Task: estimate the PBEsol result for Ga3AlAs4 (Amm2).
Answer: distance from arsenic to the furthest atom in its first coordination sphere 2.466 angstrom

Task: estimate the r²SCAN result for Mg3Sb2As2P2 (#35) (-0.5% uniaxial deformation along [010]).
Answer: distance from arsenic to the furthest atom in its first coordination sphere 2.786 angstrom and average transverse strain 0.183 %

Task: estimate the PBE result for Ga8P5As3 (Pm) (+0.5% biaxial strain in the (100) plane).
Answer: distance from arsenic to the furthest atom in its first coordination sphere 2.487 angstrom and strain perpendicular to the (100) plane -0.252 %

Task: estimate the PBEsol result for GaAl2AsSb2 (#44).
Answer: distance from arsenic to the furthest atom in its first coordination sphere 2.516 angstrom

Q: What does PBE give for Ga2Al2N3As (#8) (+0.75% uniaxial deformation along [001])?
A: The distance from arsenic to the furthest atom in its first coordination sphere is 2.308 angstrom and the average transverse strain is -0.187 %.

Task: estimate the r²SCAN result for Ag3As (trisilver arsenide) (#25) (biaxial ε∥ = +1%, (001) plane).
Answer: distance from arsenic to the furthest atom in its first coordination sphere 3.018 angstrom and strain perpendicular to the (001) plane -1.384 %

Q: What does PBE+D3(BJ) give for ordered Se1.5S5.5As (#2) (-0.8% uniaxial deformation along [001])?
A: The distance from arsenic to the furthest atom in its first coordination sphere is 2.256 angstrom and the average transverse strain is 0.105 %.

Task: estimate the LDA result for In4Ga2P3As3 (Cm) (+1.5% biaxial strain in the (001) plane).
Answer: distance from arsenic to the furthest atom in its first coordination sphere 2.612 angstrom and strain perpendicular to the (001) plane -0.935 %

Q: What does PBEsol give for In2Ga2AlAs5 (#44) (biaxial ε∥ = +1.2%, (001) plane)?
A: The distance from arsenic to the furthest atom in its first coordination sphere is 2.620 angstrom and the strain perpendicular to the (001) plane is -1.232 %.

Task: estimate the PBE+D3(BJ) result for VAsCl (#38) (biaxial ε∥ = -4.5%, (100) plane).
Answer: distance from arsenic to the furthest atom in its first coordination sphere 2.573 angstrom and strain perpendicular to the (100) plane 2.147 %

Q: What does rev-vdW-DF2 give for Sn2AsI (Pmc21) (-2.4% uniaxial strain along [001])?
A: The distance from arsenic to the furthest atom in its first coordination sphere is 2.787 angstrom and the average transverse strain is 0.506 %.

Q: What does PBE give for Ba2Al4AsP3 (#4) (-1.5% uniaxial deformation along [100])?
A: The distance from arsenic to the furthest atom in its first coordination sphere is 2.571 angstrom and the average transverse strain is 0.567 %.

Task: estimate the PBE result for Ga4PAs2Sb (#6) (biaxial ε∥ = -1.2%, (001) plane).
Answer: distance from arsenic to the furthest atom in its first coordination sphere 2.519 angstrom and strain perpendicular to the (001) plane 0.556 %

Q: What does PBE give for Al7PAs6 (Imm2)?
A: The distance from arsenic to the furthest atom in its first coordination sphere is 2.487 angstrom.

Q: What does PBE give for Nb2AsP (Pc) (-2.25% biaxial strain in the (001) plane)?
A: The distance from arsenic to the furthest atom in its first coordination sphere is 2.592 angstrom and the strain perpendicular to the (001) plane is 2.325 %.

Q: What does r²SCAN give for In4Al2N4AsP (Cm) (+2% uniaxial strain along [010])?
A: The distance from arsenic to the furthest atom in its first coordination sphere is 2.576 angstrom and the average transverse strain is -0.597 %.